Simulation summary

Crystal; Space group; Case; Theory; Remark; Result
isolated neutral Mg–Ba atom pair; -; lowest electronic state found, relative to the separated-atom limit; scalar-relativistic CCSD(T); not checked against measurements; "interaction energy (0.6 Å apart) 744.5 eV; interaction energy (0.7 Å apart) 456.7 eV; interaction energy (0.8 Å apart) 284.8 eV; interaction energy (0.9 Å apart) 185.4 eV; interaction energy (1 Å apart) 126.8 eV; interaction energy (1.1 Å apart) 90.61 eV"
reaction AsO₂H(g) → AsO₂(g) + H(g); -; -; ωB97M-V//ωB97X-D3(BJ); not checked against measurements; bond dissociation energy at 0 K 2.42 eV
(101)-oriented α-cristobalite SiO₂ with a single-silanol surface concentration of 4.9 × 10¹⁴ cm⁻²; -; "O atom (in CHCl3MoO2; bonded to C and Mo; accepting an H bond from O; one of 2 alike) of the adsorbed product of the step O-MoCl4* + HCOOH → O-MoCl3(O2CH)* + HCl (earlier: MoCl5 binds at O-H and loses Cl as HCl), coverage 0.61 × 10¹⁴ cm⁻²"; HSE06 ΔSCF on r2SCAN+rVV10 geometries; "its lab check passed, but had no case like this; the product may have lower forms"; "core-level O 1s binding energy (from the vacuum level of the adsorbate-free surface, calibrated to one measured line) 538.86 eV; core-level O 1s binding-energy shift (relative to the substrate's own line) 0.91 eV"
bare Mo(110); -; "Mo(C6H6)2 adsorbed on a full inhibitor layer of aniline (bound by aniline → C6H6N* + ½ H2; 2.6 per nm²), less one molecule per cell,, 1.54 nm² cell, gas at 10 Pa"; transition-state theory on r2SCAN+rVV10; "not checked against measurements; a structure isn't fully relaxed; with estimated vibrations"; log10 of the equilibrium fractional coverage by the intact molecule, ignoring reactions (250 °C) 0.0
La- and Ta-codoped o-ZrO₂ (Pca2₁), La at 6.25% and Ta at 6.25% of the cation sublattice; -; fully relaxed, one Zr₂₈La₂Ta₂O₆₄ SQS, uniform switching through the tetragonal P4_2/nmc structure; r2SCAN+rVV10; "not checked against measurements; probably an upper bound"; switching barrier 31.0 meV per formula unit
amorphous HfO₂ with 6.7 OH per 100 Å² of surface; -; (tert-butyl)(dimethylamino)dimethylsilane adsorbed, in-plane cell area 1.19 nm², pressure of the gas 10 Pa; transition-state theory on optB88-vdW//r2SCAN+rVV10; "not checked against measurements; one patch of a glass that a learned potential made"; log10 of the equilibrium fractional coverage by the intact molecule, ignoring reactions (250 °C) -3.9
O_i (intralayer) in free-standing monolayer 2H-MoS₂; -; -; HSE; "the same atoms are lower as another defect; such sites, shapes and spins missed their lab check"; "net spin moment (charge +1) 1 μB; distance from the O atom to its nearest neighbour, Mo (charge +1) 1.96 Å; Bader charge of the O atom (charge +1) -0.99 e; net spin moment (charge 0) 0.0 μB; distance from the O atom to its nearest neighbour, Mo (charge 0) 1.93 Å; Bader charge of the O atom (charge 0) -1.13 e"
α-alumina; R3̄c; selenium substituting for oxygen, charge state 0, defect concentration 1×10²⁰ cm⁻³, orientational average; PBEsol (partly with r2SCAN force constants) + T-matrix and Boltzmann transport; the same calculation in r2SCAN missed its lab check; "lattice thermal conductivity at 300 K (free paths limited by boundaries to 20 nm) 10.0 W/(m K); lattice thermal conductivity at 300 K (free paths limited by boundaries to 100 nm) 15.1 W/(m K); lattice thermal conductivity at 300 K (free paths limited by boundaries to 1000 nm) 21.6 W/(m K)"
the gas-phase reaction SeH(CF3) → Se + CHF3; -; -; r2SCAN-D4//ωB97M-V; "not checked against measurements; the products need a change of spin"; activation enthalpy at 298 K (one step) 256.3 kJ/mol
amorphous InGaZnO₄ generated with a cooling rate of 3 K/ps; -; "O atom (bonded to 1 In, 1 Ga and 1 Zn; 2.79 Å from the defect) at interstitial H (charge -1; as H on metal; nearest metals In at 1.9 Å, Zn at 1.9 Å, Zn at 2.5 Å, In at 3.2 Å and In at 3.3 Å)"; HSE06 on r2SCAN geometries; "such values missed their lab check; a learned potential made the glass; usually not the lowest form at this charge; includes a lasting rearrangement of the glass"; quadrupole coupling C_Q of ¹⁷O -4.83 MHz
H-terminated Si(111) (one H per surface Si atom); -; etch step (*Si)3Si(NH2) + HF(g) → (*Si)2SiF(NH2) + *SiH (HF breaking the Si-Si back bond), simulation cell of 1.15 nm²; r2SCAN+rVV10; -; "Si-F distance at the transition state (a bond that the reaction forms) 2.03 Å; Si-H distance at the transition state (a bond that the reaction forms) 1.68 Å; F-H distance at the transition state (a bond that the reaction breaks) 1.31 Å; Si-Si distance at the transition state (a bond that the reaction breaks) 2.69 Å; lower bound on the transition state's imaginary frequency 830 cm-1"
wurtzite AlN doped with Sc (16.7% of all cation sites), with the dopants filling adjacent c-planes in sequence; -; Al₄₀Sc₈N₄₈ cell at its equilibrium lattice parameters; HSE06 on r2SCAN+rVV10 geometries; this method missed its lab check; computed band gap (counting any defect levels) 4.88 eV
missing O atom with 2 F atoms added, near the boundary of amorphous SiO₂ on amorphous InGaZnO₄; -; 5.6 Å from interface 1 on the amorphous SiO₂ side; TASK; "one site in one model; one charge is only metastable; the defect moves or rebonds away from this site; the same calculation in HSE06 missed its lab check"; transition level above valence band of amorphous InGaZnO4 (+2/+1) -1.19 eV
zinc- and hafnium-codoped wurtzite GaN, with 8.33% and 8.33% of cation sites occupied, respectively; -; zero stress, one Ga₄₀Zn₄Hf₄N₄₈ special quasirandom structure (SQS), single-domain; r2SCAN+rVV10; this method missed its lab check; "piezoelectric constant d33 5.0 pm/V; piezoelectric constant d31 -2.2 pm/V; piezoelectric constant d15 -3.4 pm/V; piezoelectric constant d33,f of a clamped film (along c) 3.55 pm/V"
gas-phase reaction SbH2(OMe) → SbH + MeOH; -; -; ωB97M(2)//PBE0-D3(BJ); not checked against measurements; reaction enthalpy at 298 K 100.2 kJ/mol
decomposition of surface-bound CHCHCHC to surface-bound CCHCHC and hydrogen adatom on W(110); -; -; harmonic transition-state theory on optB88-vdW//rev-vdW-DF2; the same calculation in rev-vdW-DF2 missed its lab check on barriers; "log10 of the forward rate constant in s⁻¹ (200 °C) 7.2; log10 of the forward rate constant in s⁻¹ (300 °C) 8.3; log10 of the forward rate constant in s⁻¹ (400 °C) 9.0; log10 of the backward rate constant in s⁻¹ (300 °C, per site at unit coverages) 4.5"
cleavage of iodine from surface-bound SiH₂I, with SiH₂ and I both staying adsorbed, on C54-TiSi₂(111) terminated by silicon; -; -; RPBE//rev-vdW-DF2; -; activation barrier from the adsorbed reactant 0.05 eV
uncoated TiN(100) substrate; -; ordered monolayer of the phosphonic acid C12H27O3P (R-PO(OH)2 → RPO3H* + ½ H2, R = dodecyl), molecules packed at 3.2 per nm², 2 to a cell; rev-vdW-DF2; "this kind of calculation missed its lab check; such changes were mostly too negative"; change in work function on coating 0.32 eV
N dopant at the O site of amorphous In-Zn-O with cation ratio In:Zn = 2:1; -; O site with original O–In bond lengths of 2.10, 2.18, 2.26 and 2.26 Å, E_F at the CBM, referenced to ½N₂ and ½O₂; DD-PBE0; "a learned potential made the glass; not checked against measurements, and a related check on crystals missed; one site in one model"; "formation energy (charge +1) 4.95 eV; formation energy (charge -1) 4.23 eV"
aqueous cleavage of the Ge-Ge bond of GeH2(GeH3)-GeH3 (a cluster model of germanium) by HF with HCl; -; reactants plus 3 explicit H2O, preformed etchant complex conc. 1 M, direct non-adduct route; r2SCAN-D4/SMD//B3LYP-D4; "this method missed its lab check; the change with temperature is unreliable; ωB97M-V's barriers for Ge and SiGe are far above those from measured etch rates"; log10 of the Eyring rate per bond in s⁻¹ (80 °C, 1 mol/L of preassociated etchant) -11.1
added Mo atom in a-Zr₂Al₂O₇; -; Fermi level in the centre of the gap; HSE06 on r2SCAN geometries; "not checked against measurements; a learned potential made the glass"; most stable charge state 3 e
NiF₂(a) → NiF(a) + F(a) on NiSi(111)-Ni/Si; -; -; rev-vdW-DF2; "this method puts whole depositions too far uphill; a bond is so stretched that an adsorbate may be little more than its pieces"; reaction energy (each species adsorbed separately) -1.18 eV
CO2 adsorbed on bare Si0.5Ge0.5(100), with buckled dimers (p(2×2)); -; coverage 0.82 per nm², intact; HSE06-D3//r2SCAN+rVV10; "the same calculation in r2SCAN+rVV10 missed its lab check; one random arrangement of the alloy"; adsorption energy (negative if bound) -0.68 eV
H-covered Ge(001)-2×1, with one As atom as the first atom's partner in its dimer; -; reaction H* + H* → H2(g) (recombinative desorption) at neighbouring atoms of two dimers in one row (Ge-H and Ge-H), no H on As, 2.56 nm² cell; transition-state theory on RPBE//r2SCAN+rVV10; r2SCAN+rVV10 missed its lab check on barriers; "log10 of the rate constant of crossing the barrier in s⁻¹ (300 °C) 1.4; log10 of the rate constant of crossing the barrier in s⁻¹ (400 °C) 3.2; log10 of the rate constant of crossing the barrier in s⁻¹ (500 °C) 4.5"
the gas-phase reaction ZrCl2(NMe2)2 → ZrCl2(NMe2) + NMe2; -; -; ωB97M-V//PBE0-D3(BJ); not checked against measurements; "bond dissociation enthalpy at 298 K 369.0 kJ/mol; Gibbs energy of reaction at 298 K and 1 bar 315 kJ/mol; Gibbs energy of reaction at 500 K and 1 bar 278 kJ/mol; Gibbs energy of reaction at 700 K and 1 bar 241 kJ/mol"
bare (0001) face of beta-Si₃N₄; -; C atom (bonded to 3 H, and to Si of the surface) of intact adsorbed InMe3, coverage 0.67 × 10¹⁴ cm⁻²; PBEsol ΔSCF on r2SCAN+rVV10 geometries; "not checked against measurements; the surface is metastable, as it has a lower form; partly dissociated, with a bond stretched by over 18%; at best metastable, as a reacted form is lower"; core-level C 1s binding-energy shift (relative to C bonded to 3 H and In in gaseous InMe3) 0.27 eV
magnesium-doped ZrO₂ in the polar Pca2_1 phase, Mg on 3.12% of cation sites with compensating V_O on 1.56% of O sites; -; (111) thin film, in-plane biaxial strain +1%, one Zr₃₁MgO₆₃ quasirandom supercell, homogeneous ferroelectric switching with the path passing through the tetragonal polymorph; HSE06 on r2SCAN+rVV10 geometries; -; computed band gap (at the transition state) 5.51 eV
zinc blende GaN doped with 16.7% Yb on the cation sites; -; cell and ions relaxed to zero stress, single Ga₄₀Yb₈N₄₈ SQS cell; HSE06 on r2SCAN+rVV10 geometries; "not checked against measurements; 4f levels left out"; "highest filled level relative to the wurtzite phase's (aligned at the anions) -0.08 eV; lowest empty level relative to the wurtzite phase's (aligned at the anions) -0.15 eV"
calcium- and hafnium-codoped wurtzite GaN, with 16.7% and 16.7% of cation sites occupied, respectively; -; cell and ions relaxed to zero stress, single Ga₃₂Ca₈Hf₈N₄₈ SQS cell; r2SCAN+rVV10; -; "mean Bader charge of Ga 1.63 e; mean Bader charge of Ca 1.45 e; mean Bader charge of Hf 2.31 e; mean Bader charge of N -1.71 e"
(0001) face of 4H-SiC with one hydrogen atom bonded to every surface silicon atom; -; etch step (*C)3SiH + HF(g) → (*C)2SiHF + *CH (HF breaking the Si-C back bond), simulation cell of 0.98 nm²; transition-state theory on rev-vdW-DF2//r2SCAN+rVV10; "r2SCAN+rVV10 missed its lab check on barriers; on the hexagonally stacked one of this polytype's two terraces"; "log10 of the rate of crossing the barrier in s⁻¹ (from the gas at 1 Torr, per free site, 25 °C) -32.9; log10 of the rate of crossing the barrier in s⁻¹ (from the gas at 1 Torr, per free site, 250 °C) -17.6; log10 of the rate of crossing the barrier in s⁻¹ (from the gas at 1 Torr, per free site, 600 °C) -9.4; log10 of the rate constant of crossing the barrier in s⁻¹ (from the adsorbed state, 25 °C) -26.8"
initially bare α-MoO3(010), after replacing 3.1 O per nm² by 2 F each; -; 1.29 nm² cell; RPBE//r2SCAN+rVV10; "a rebuilt layer, which a real surface needn't reach; the slab may be too thin"; shift of the vacuum level from the unmodified surface (against the potential deep in the slab) -0.36 eV
interstitial O at the Σ5 (310)[001] symmetric tilt grain boundary in CsCl-type NiAl; -; 1.29 solute atoms per nm²; r2SCAN + Landauer transport; this method missed its lab check on pure metals' clean boundaries; "specific resistance added to the clean boundary's 0.080 fΩ m²; specific resistance 0.655 fΩ m²; mean electron reflection probability 39.6 %; Landauer conductance per area 0.6046 ×10¹⁵ S/m²"